With DFT-LDA, we obtain for half-Heusler MnIrSn a spin contribution to the Mn magnetic moment of 3.13 μ_B.